Simulation summary

AuGaMg₆ (I4/mmm)
functional: r²SCAN
average DOS within approximately ±0.2 eV of the Fermi level: 0.321 states/eV per atom

YGa3 (R-3m), (0001) surface, 9.2 Å film
functional: r²SCAN
average DOS within approximately ±0.2 eV of the Fermi level: 0.662 states/eV per atom

FeSc₅Zn₄ (P4/mmm), (1 1 0) facet, slab thickness = 4.6 Å
functional: HSE12
average DOS within approximately ±0.2 eV of the Fermi level: 0.700 states/eV per atom

CoNi₃ (P6̄m2), (112̄0) facet, slab thickness = 7.4 Å
functional: HSE
remark: doubtful: the cells may be in different spin or electronic states, so their differences needn't come from the stated change
average DOS within approximately ±0.2 eV of the Fermi level: 0.207 states/eV per atom
DOS spin polarization near E_F: 12.54 %
maximum local spin moment: 2.207 Bohr magnetons